At the LDA level, Cd7ZnSe8 in P3m1 shows a calculated widest gap near the Fermi level of 0.374 eV and a calculated gap between filled and empty levels of 0.374 eV.

At the PET-OMat-S (machine-learned potential) level, an As-on-S substitution (next to 1 Mo and 2 Ti) in TiMo$_2$TaS$_8$ in Pmm2, orthorhombic (1/32 substitution) (remark: doubtful: it includes the strain energy of another functional's geometry) shows a substitution energy of 1.92 eV.

According to PET-MAD-S 1.6 (machine-learned potential), a neutral Au vacancy in Au3Ag3Sn2 in P-6m2 (24-atom cell, from the pure elements) has a formation energy of 0.10 eV.

According to PET-OMat-S (machine-learned potential), RhNiAl2 in P4/mmm has a bulk modulus of 172 GPa.

According to GGA-PBE, Cd$_3$SSe$_2$(100) surface in I$\bar{4}$m2, tetragonal (6.5 Å thick film) has a surface energy of 0.32 J/m².

According to MACE-MPA-0 (machine-learned potential), SnGeSb2Te2Se3 in Cm has a formation energy of -0.20 eV per atom.

In the lab, B (phase not stated) shows a work function of 4.45 eV (relatively uncertain, thermionic emission). According to TPSS, the (0001) surface of α-B in R-3m (12.5 Å film) has a work function of 4.74 eV.

According to PET-OMAD-S (machine-learned potential), ordered InAs$_{0.8}$Sb$_{0.2}$ in R3m, rhombohedral has an elastic constant C44 of 20.08 GPa, a Poisson's ratio (Hill average) of 0.300 and a Vickers hardness (empirical estimate) of 3.417 GPa.

At the r²SCAN level, TaMo in Cmmm, orthorhombic shows a formation energy of -0.10 eV per atom.

At the revTPSS level, Cd$_3$ZnSe$_2$S$_2$ in Pmm2, orthorhombic (remark: doubtful: it includes the strain energy of another functional's geometry) shows an energy of mixing from Cd3ZnSe4 and Cd3ZnS4 in the Pmm2 structure of 7.401 meV/atom.

At the revTPSS level, MnFe$_2$Ni$_9$ in P4/mmm, tetragonal shows a density of states within about 0.4 eV of the Fermi level of 0.705 states/eV per atom, a spin polarisation near the Fermi level of -39.65 % and a largest spin moment on one atom of 3.384 μB.

According to GGA-PBEsol, the (110) surface of Fe3Si in Fm-3m (3.9 Å film) has a net magnetic moment of 1.62 μB per atom.

At the PBE+D3(BJ) level, an As-on-Te substitution in ZrSeTe in P$\bar{6}$m2, hexagonal (25% As doping) (remark: doubtful: the average over energy may be far from the value at the Fermi level itself, and can even change the other way) shows a density of states within about 0.4 eV of the Fermi level of 0.544 states/eV per atom.

According to LDA, a sheet of BN (boron nitride) in P$\bar{6}$m2, hexagonal (2-layer stack) (remark: doubtful) has a mean electron effective mass of 0.50 electron masses.

At the MACE-MPA-0 (machine-learned potential) level, a neutral Ta interstitial in TaNb3Se8 in P3m1 (36-atom cell, from the pure elements) (remark: doubtful: it includes the strain energy of another functional's geometry) shows a formation energy of 0.46 eV.

At the GGA-PBEsol level, a Ta-on-Mo substitution in a sheet of ordered W$_{0.5}$Mo$_{0.5}$Te$_2$ (16.7% Ta doping) (remark: doubtful: the average over energy may be far from the value at the Fermi level itself, and can even change the other way) shows a density of states within about 0.4 eV of the Fermi level of 0.284 states/eV per atom.

At the GGA-PBEsol level, LaAgO$_2$(11$\bar{2}$0) surface in R$\bar{3}$m, rhombohedral (5.7 Å thick film) shows an ionization potential of 3.86 eV.

According to rev-vdW-DF2, a sheet of CoPI in Pca2$_1$, orthorhombic (thickness 1 layer) (remark: doubtful: the cells may differ in a second way, such as a distortion that only some of them made, so their differences needn't come from the stated change) has a formation energy of -0.18 eV per atom.

According to GGA-PBE, O substituting for N in In3NPAs in P3m1 (1 in 4) has a substitution energy of -3.04 eV.

According to BLYP, ZnGeN$_2$ (zinc germanium nitride) in R3m, rhombohedral (remark: doubtful: it includes the strain energy of another functional's geometry) has a formation energy of -0.05 eV per atom.

According to GGA-PBE, TaNb2Si6 in C222 has a density of states within about 0.4 eV of the Fermi level of 0.315 states/eV per atom and an energy of mixing from TaSi2 and NbSi2 in the P6222 structure of -1.324 meV/atom.

At the GGA-PBE level, NiCoSi$_4$(11$\bar{2}$0) surface in R$\bar{3}$m, rhombohedral (7.6 Å thick film) shows a density of states within about 0.2 eV of the Fermi level of 0.441 states/eV per atom.

At the PET-MAD-S 1.6 (machine-learned potential) level, ordered Cd$_{0.5}$Zn$_{0.5}$Te(11$\bar{2}$0) surface in R3m, rhombohedral (9.0 Å thick film) shows a surface energy of 0.28 J/m².

At the PET-OMat-S (machine-learned potential) level, LiSbSe2 in I41/amd shows a formation energy of -0.62 eV per atom.